Simulation summary

Q: What does r2SCAN+rVV10 give for a NaHF₂(11-20) [R-3m]/Si(110) [Fd-3m] junction, fit 3?
A: The ideal work of separation is 0.558 J/m², the smallest cross-interface atomic separation is 1.74 Å and the potential step due to the interface dipole is -2.02 eV.